formula & system & functional & remark & areal density of O-H bonds [per nm²] & shortest length of O-H bonds [Å] & mean length of O-H bonds [Å] \\
\hline
shorted FeCAP made of (001)-oriented Pca21 Hf$_{0.5}$Zr$_{0.5}$O$_2$ and (100)-oriented, oxygen-terminated RuO$_2$ electrodes & 8 cation planes thick, ordered alloy, rutile RuO2 strained to fit the film, abrupt single-domain model, polarization counted from cubic fluorite, with 1/2 O added and 1/2 H added for each outermost cation at its top interface, polarized toward the top interface, at the interface that the polarization points toward & r²SCAN+rVV10 & not checked against measurements; the film reconstructed here & 3.8 & 0.99 & 1.00 \\